Simulation summary

r²SCAN + transition-state theory with a kT/h prefactor gives a Si dangling bond (backed by three Si, a model of the Pb1 centre) near the interface of SiO2 layer on Si(001) (model no. 2) (1.1 Å into the Si from interface 2, total charge +1, reaction: Si-H → H in one of that atom's back bonds) (remark: one path at one site in one model; the same calculation in HSE06 missed its lab check) a log10 of the ZPE-corrected reverse rate constant in s⁻¹ at 125 °C of 8.7 and a log10 of the ZPE-corrected reverse rate constant in s⁻¹ at 400 °C of 10.7.